First-principles data

| compound | case | theory | remark | built-in voltage (Φ$_{Bn}$,top − Φ$_{Bn}$,bottom)/q at D = 0 [V] |
|---|---|---|---|---|
| a shorted capacitor of tetragonal (P4mm) PbZr0.5Ti0.5O3 (001) between TiN(001) electrodes | 16 cation planes thick, ending in (Zr,Ti)O2 below and PbO above, ordered alloy, rock-salt TiN strained to fit the film, abrupt single-domain model | PBEsol on r²SCAN+rVV10 geometries | not checked against measurements; the electrode is strained by up to 5.5%; sensitive to spin; a band edge may be pinned at the Fermi level; carriers spilled into the film in r2SCAN+rVV10, so barriers and fields reflect a pinned band edge, not the interface; electrons in the film probably pin an interface's barrier; such voltages were far off in lab checks, mostly with the wrong sign | 0.17 |
| ferroelectric t-PbTiO$_{3}$(001) (P4mm) between (001)-oriented iridium plates with no voltage across them | 16 cation planes thick, ending in TiO2 below and PbO above, fcc Ir strained to fit the film, abrupt single-domain model | PBEsol on r²SCAN+rVV10 geometries | not checked against measurements; carriers spilled into the film in r2SCAN+rVV10, so barriers and fields reflect a pinned band edge, not the interface; such voltages were far off in lab checks, mostly with the wrong sign | 0.74 |
| a shorted capacitor of polar (Pca21) Hf0.5Zr0.5O2 (001) between Ti-ended TiN(111) electrodes | 8 cation planes thick, ordered alloy, rock-salt TiN strained to fit the film, abrupt single-domain model, polarization counted from cubic fluorite, with 1/2 O removed for each outermost cation at its top interface | LDA on r²SCAN+rVV10 geometries | not checked against measurements; such voltages were far off in lab checks, mostly with the wrong sign | 0.07 |